Calculated properties

intermetallic Sc₂CrPt₉ [P4/mmm], neutral Pt antisite on the Sc site, 24-site supercell by DFT-PBEsol => density of states within about 0.4 eV of the Fermi level 0.905 states/eV per atom, spin polarisation near the Fermi level 23.25 %, net spin moment of the cell 4.153 μB, largest spin moment on one atom 2.715 μB
intermetallic Co₂NiAl₃ [P3m1] by DFT-r2SCAN (remark: doubtful; without LO-TO splitting) => highest zone-center phonon 362 cm⁻¹
pyrite-type iridium oxide by vdW-DF => density of states within about 0.4 eV of the Fermi level 0.622 states/eV per atom
intermetallic AgAu₃In [C2/c] by DFT-HSE06 => calculated band gap 0.00 eV
intermetallic Au₃InAl(010) [P2₁/m], 4.3 Å thick film by PET-MAD-S 1.6 (machine-learned potential) => surface energy 0.82 J/m²
intermetallic Y₁₈AgPd₁₁Cu₆ [P31m] by DFT-HSE06 => density of states within about 0.4 eV of the Fermi level 0.549 states/eV per atom
MgZrCo4 [F-43m], Al substituting for Mg, 1 in 4 by DFT-r2SCAN => substitution energy -0.76 eV
intermetallic Ir₂Cu₃(101̄1) [R3̄m], 9.2 Å thick film by DFT-r2SCAN => work function 4.92 eV
intermetallic LaNi₆Cu₆ [C2/m], Co on the Ni site (12-fold site), on 1 of 12 sublattice sites by DFT-PBEsol => density of states within about 0.4 eV of the Fermi level 0.883 states/eV per atom, spin polarisation near the Fermi level -14.10 %, largest spin moment on one atom 1.254 μB
C40 chromium disilicide, Fe on the Si site, on 1 of 18 sublattice sites by DFT-PBEsol => net spin moment of the cell 3.999 μB, largest spin moment on one atom 2.219 μB
intermetallic Zr₆MnBi₂ [P6̄2m] by DFT-PBEsol => volume 21.4 Å³ per atom
ordered CdSe₀.₂₅S₀.₇₅ [P4̄3m] by HSE06@PBE => calculated band gap 1.85 eV
intermetallic WAl₅ [P1̄], neutral Al vacancy (next to 9 Al and 3 W), 36-site supercell by DFT-PBEsol => density of states within about 0.4 eV of the Fermi level 0.206 states/eV per atom
KGaSe2 [C2/c], (001) surface, 16.1 Å film by DFT-r2SCAN => calculated smallest direct gap 2.974 eV
GeAs2Te4 [R-3m], Tl substituting for Ge, 1 in 4 by r2SCAN+rVV10 => lattice constant a 4.131 Å, lattice constant c 39.99 Å, mean distance from the doped site to its 6 nearest neighbours 3.095 Å, change in volume per atom 0.980 %
intermetallic YScAg₄ [P1̄] by DFT-PBEsol => volume 19.3 Å³ per atom
B2 RhZn(110), 6.3 Å thick film by PET-OMAD-S (machine-learned potential) => surface energy 1.87 J/m²
TaWN (tantalum tungsten nitride) [P31m], (101̄0) slab, 9.0 Å thick film by DFT-PBEsol => work function 4.30 eV
TiGe2 [P21/m] by rSCAN => calculated band gap 0.00 eV; vs expt.: TiGe2 (Fddd): band gap 0 eV (metallic, no gap)
intermetallic MgPd₄Sn₂ [R3̄m], Pt on the Pd site (5-fold site), on 1 of 16 sublattice sites by DFT-r2SCAN => density of states within about 0.4 eV of the Fermi level 0.441 states/eV per atom
intermetallic TiVZn₄ [P4/mmm] by DFT-PBEsol => formation energy -0.11 eV per atom
intermetallic Ta₂Pd₄Au₃(001) [C2/m], 16.3 Å thick film by MACE-MPA-0 (machine-learned potential) => surface energy 1.34 J/m²
CaPd2InGa [P4/nmm], (100) surface, 8.7 Å film by WC => work function 3.89 eV
Na2TcI6 [R-3], sheet, 2 layers by r2SCAN+rVV10 => cleavage energy 0.23 J/m²